DFT results

| formula | system | method | remark | result |
|---|---|---|---|---|
| polar Pca2₁ Hf0.5Zr0.5O2 containing Sr on 6.25% of cation sites together with compensating O-site vacancies on 3.12% of O sites | (001)-oriented film, ε = -2% (biaxial), one Hf15Zr15Sr2O62 special quasirandom structure, monodomain, x1 along the long cell axis, x3 along P referenced to fluorite | r²SCAN | not checked against measurements | second-order elastic constant C11 397 GPa; second-order elastic constant C22 345 GPa; second-order elastic constant C33 381 GPa; second-order elastic constant C23 132 GPa; second-order elastic constant C13 131 GPa; second-order elastic constant C12 172 GPa |
| polar orthorhombic (Pca21) HfO2 with La on 6.25% of the cation sites, Gd on 6.25% of the cation sites and compensating vacancies on 3.12% of the O sites | stress-free, one quasi-random Hf28La2Gd2O62 cell, single domain, axis 1 the long one and 3 along the polarization as counted from fluorite | r²SCAN | not checked against measurements | second-order elastic constant C11 344 GPa; second-order elastic constant C22 380 GPa; second-order elastic constant C33 383 GPa; second-order elastic constant C23 134 GPa; second-order elastic constant C13 113 GPa; second-order elastic constant C12 141 GPa |
| polar orthorhombic (Pca21) ZrO2 with N on 3.12% of the anion sites and compensating vacancies on 1.56% of the O sites | (001) film at -2% biaxial strain, Zr32O61N2 cell, single domain, axis 1 the long one and 3 along the polarization as counted from fluorite | PBEsol | not checked against measurements | second-order elastic constant C11 424 GPa; second-order elastic constant C22 381 GPa; second-order elastic constant C33 406 GPa; second-order elastic constant C23 150 GPa; second-order elastic constant C13 138 GPa; second-order elastic constant C12 195 GPa |
| B-substituted wurtzite Al0.67Sc0.33N (16.7% cation-site substitution) | zero pressure, one Al24Sc16B8N48 SQS, single-domain state | HSE06 | not checked against measurements | second-order elastic constant C11 295 GPa; second-order elastic constant C12 152 GPa; second-order elastic constant C13 125 GPa; second-order elastic constant C33 205 GPa; second-order elastic constant C44 100 GPa |
| polar Pca2₁ HfO2 containing In on 6.25% of cation sites together with compensating O-site vacancies on 1.56% of O sites | (001)-oriented film, ε = 0% (biaxial), one Hf30In2O63 special quasirandom structure, monodomain, x1 along the long cell axis, x3 along P referenced to fluorite | LDA | not checked against measurements | second-order elastic constant C11 409 GPa; second-order elastic constant C22 405 GPa; second-order elastic constant C33 402 GPa; second-order elastic constant C23 141 GPa; second-order elastic constant C13 135 GPa; second-order elastic constant C12 169 GPa |
| polar Pca2₁ ZrO2 containing Ga on 6.25% of cation sites together with compensating O-site vacancies on 1.56% of O sites | (001)-oriented film, ε = 0% (biaxial), one Zr30Ga2O63 special quasirandom structure, monodomain, x1 along the long cell axis, x3 along P referenced to fluorite | r2SCAN+rVV10 | not checked against measurements | second-order elastic constant C11 321 GPa; second-order elastic constant C22 380 GPa; second-order elastic constant C33 388 GPa; second-order elastic constant C23 130 GPa; second-order elastic constant C13 101 GPa; second-order elastic constant C12 128 GPa |
| Y-substituted wurtzite Al0.67Sc0.33N (8.33% cation-site substitution) | (0001) film, -3% biaxial strain, one Al28Sc16Y4N48 SQS, single-domain | PBEsol | not checked against measurements | second-order elastic constant C11 276 GPa; second-order elastic constant C12 156 GPa; second-order elastic constant C13 128 GPa; second-order elastic constant C33 236 GPa; second-order elastic constant C44 67 GPa |
| wurtzite-type AlN with beryllium substituted on 12.5% and silicon on 12.5% of the cation sites | zero pressure, one Al36Be6Si6N48 SQS, single-domain state | r²SCAN | not checked against measurements | second-order elastic constant C11 409 GPa; second-order elastic constant C12 132 GPa; second-order elastic constant C13 103 GPa; second-order elastic constant C33 375 GPa; second-order elastic constant C44 125 GPa |
| polar orthorhombic (Pca21) HfO2 with Al on 6.25% of the cation sites, compensating vacancies on 1.56% of the O sites and uncompensated vacancies on 1.56% of the O sites | stress-free, one quasi-random Hf30Al2O62 cell, single domain, axis 1 the long one and 3 along the polarization as counted from fluorite | LDA | not checked against measurements | second-order elastic constant C11 388 GPa; second-order elastic constant C22 401 GPa; second-order elastic constant C33 401 GPa; second-order elastic constant C23 141 GPa; second-order elastic constant C13 128 GPa; second-order elastic constant C12 159 GPa |
| wurtzite Al0.75Sc0.25N doped with Be on 6.25% of cation sites and charge-compensated by vacancies on 2.08% of the N sites | zero pressure, one Al33Sc12Be3N47 SQS, single-domain state | r²SCAN | not checked against measurements | second-order elastic constant C11 295 GPa; second-order elastic constant C12 127 GPa; second-order elastic constant C13 117 GPa; second-order elastic constant C33 244 GPa; second-order elastic constant C44 94 GPa |
| polar orthorhombic (Pca2_1) HfO2, Y on 6.25% of cation sites, Sc on 6.25% of cation sites, compensating O vacancies on 3.12% of O sites | 0 GPa, Hf28Y2Sc2O62 quasirandom supercell, single configuration, single domain, 1-axis on the long axis, 3-axis on the polarization vector as defined from cubic fluorite | HSE06 | not checked against measurements | second-order elastic constant C11 354 GPa; second-order elastic constant C22 390 GPa; second-order elastic constant C33 399 GPa; second-order elastic constant C23 129 GPa; second-order elastic constant C13 108 GPa; second-order elastic constant C12 138 GPa |
| polar Pca2₁ ZrO2 containing Er on 6.25% of cation sites together with compensating O-site vacancies on 1.56% of O sites | (111)-oriented film, ε = +2% (biaxial), one Zr30Er2O63 special quasirandom structure, monodomain, x1 along the long cell axis, x3 along P referenced to fluorite | LDA | not checked against measurements | second-order elastic constant C11 328 GPa; second-order elastic constant C22 373 GPa; second-order elastic constant C33 370 GPa; second-order elastic constant C23 122 GPa; second-order elastic constant C13 104 GPa; second-order elastic constant C12 129 GPa |
| HfO2 (polar orthorhombic, No. 29) doped with Lu and Nb on 3.12% and 3.12% of the cation sites respectively | 0 GPa, Hf30LuNbO64 quasirandom supercell, single configuration, single domain, 1-axis on the long axis, 3-axis on the polarization vector as defined from cubic fluorite | PBEsol | not checked against measurements | second-order elastic constant C11 384 GPa; second-order elastic constant C22 394 GPa; second-order elastic constant C33 384 GPa; second-order elastic constant C23 130 GPa; second-order elastic constant C13 116 GPa; second-order elastic constant C12 150 GPa |
| wurtzite ZnO with Be on 25% of the cation sites | (0001) film at -1% biaxial strain, one quasi-random Zn36Be12O48 cell, single domain | LDA | not checked against measurements | second-order elastic constant C11 259 GPa; second-order elastic constant C12 146 GPa; second-order elastic constant C13 126 GPa; second-order elastic constant C33 285 GPa; second-order elastic constant C44 50 GPa |
| La-substituted wurtzite GaN (16.7% cation-site substitution) | (0001) film, -1% biaxial strain, one Ga40La8N48 SQS, single-domain | LDA | not checked against measurements | second-order elastic constant C11 273 GPa; second-order elastic constant C12 142 GPa; second-order elastic constant C13 113 GPa; second-order elastic constant C33 298 GPa; second-order elastic constant C44 62 GPa |
| wurtzite AlN with Sc on 50% of the cation sites, with the dopants confined to every second basal plane | stress-free, Al24Sc24N48 cell, single domain | PBEsol | - | second-order elastic constant C11 269 GPa; second-order elastic constant C12 127 GPa; second-order elastic constant C13 133 GPa; second-order elastic constant C33 170 GPa; second-order elastic constant C44 74 GPa |